Simulation summary

compound & symmetry & system & theory & remark & result \\
\hline
In7P2Sb5 & P1 & - & r2SCAN & - & computed HOMO-LUMO energy gap ΔEHL 0.000 eV \\
Hf2ZrGeO8 & I-42m & - & LDA & - & computed width of the largest electronic gap close to EF 4.215 eV; computed HOMO-LUMO energy gap ΔEHL 4.215 eV \\
ScZrRuIn & P4mm & (110) surface plane, 6.8 Å thick & PBEsol & - & surface energy σ 1.7 J m-2 \\
Y2Sb & Pnma & (110) surface plane, 7.6 Å thick & PBEsol & - & surface energy σ 1.1 J m-2 \\
Mg3YScCo2 & C2/m & - & r2SCAN+rVV10 & - & density of states N(E) averaged over approximately EF ± 0.4 eV 0.732 states/eV per atom; ΔH_mix relative to Mg3Y2Co2 (Cmmm) and Mg3Sc2Co2 (Cmmm) 14.36 meV/atom \\
Cu3Ag2Zn & Cmmm & - & rMS-RPBEl & doubtful: it includes the strain energy of another functional's geometry & E_f 0.0 eV atom⁻¹ \\
WCo2Ni & P4/mmm & neutral W-on-Ni antisite, 32-atom cell, from the pure elements & r2SCAN & - & E_f 1.2 eV \\
CdZn3Se3Te & R3m & neutral Zn-on-Te antisite, 32-atom cell & PBEsol & doubtful: the moment doesn't fit the electron count, so bands are partly filled on this k-mesh & net spin magnetic moment per cell 1.499 μB; largest atomic spin magnetic moment 0.164 μB \\
NbSn2 & I4/mmm & (100) surface plane, 5.4 Å thick & AM05 & - & density of states N(E) averaged over approximately EF ± 0.2 eV 0.691 states/eV per atom \\
HfZr2TaN4 & P-6m2 & neutral Hf_Ta center, supercell size: 32 atoms & r2SCAN+SOC & - & density of states N(E) averaged over approximately EF ± 0.4 eV 0.304 states/eV per atom \\
Zr3GeN2 & P63/mmc & - & r2SCAN+SOC & - & density of states N(E) averaged over approximately EF ± 0.4 eV 0.330 states/eV per atom \\
Mg2RhSi & P63/mmc & - & r2SCAN & doubtful & density of states N(E) averaged over approximately EF ± 0.4 eV 0.202 states/eV per atom \\
NbW3S4Te4 & Pm & Cl substituting for S (site 2 of 4), 1 in 8 & HSE06+D3(BJ) & - & density of states N(E) averaged over approximately EF ± 0.4 eV 0.247 states/eV per atom \\
L21 NbRu2Al & - & Mo_Nb center, substitution level 1/8 & OFR2 & - & density of states N(E) averaged over approximately EF ± 0.4 eV 0.241 states/eV per atom \\
Ta7Nb5 & Cmmm & Cr_Nb center (site 3 of 3), substitution level 1/10 & r2SCAN+SOC & - & density of states N(E) averaged over approximately EF ± 0.4 eV 1.298 states/eV per atom \\
Sc2Se2Te & Cm & - & LDA & - & computed bandgap 0.4 eV \\
Y2AgSn & P4/mmm & - & PET-MAD-S 1.6 (machine-learned potential) & - & bulk modulus B 61 GPa \\
Y2PtAg & P4/mmm & - & r2SCAN & - & average vF 6.352 10⁵ m/s \\
SnSiGeSe6 & C2 & - & HSE06 & - & Ge–neighbour distance averaged over the 4 closest atoms 2.372 Å; Si–neighbour distance averaged over the 4 closest atoms 2.278 Å \\
Al2SiS & I-42d & - & PBEsol & - & lowest Γ-point phonon frequency excluding acoustic modes (imaginary reported as negative) 108.8 cm-1 \\
Y2Co2Ga & C2/c & - & r2SCAN & - & longitudinal acoustic velocity (polycrystalline average) 4.614 km/s; transverse sound velocity vt of the polycrystalline aggregate 2.403 km/s; elastic Debye temperature θD 303.5 K \\
ordered In0.25Ga0.75As0.5Sb0.5 & Cmm2 & - & LDA & doubtful: it includes the strain energy of another functional's geometry & E_f -0.2 eV atom⁻¹ \\
Mg2SbAsTe4Br2 & Cm & - & PBEsol & - & V/N 30 Å³/atom \\
Sr2Cu & I4/mmm & (101) surface plane, 11.0 Å thick & HISS & - & computed bandgap 0.0 eV \\